First-principles data

We ran rev-vdW-DF2 on Zn in place of one Ti atom 0.2 Å below the Si/Ti-terminated Ti5Si3(0001) surface (remark: this method missed its lab check on pure metals) and found that its formation energy of substitutional Zn on the Ti site (referenced to the elemental solids) is 0.42 eV and its energy of the impurity at this site relative to the same kind of site 5.1 Å deep (negative means more stable here) is -1.32 eV.
When Pt in place of one Si atom in the top plane of the Si/Ti-terminated TiSi(210) surface (axes b < c < a) is calculated with rev-vdW-DF2 (remark: this method missed its lab check on pure metals), the formation energy of substitutional Pt on the Si site (referenced to the elemental solids) is 0.58 eV and the energy of the impurity at this site relative to the same kind of site 5.0 Å deep (negative means more stable here) is 0.10 eV.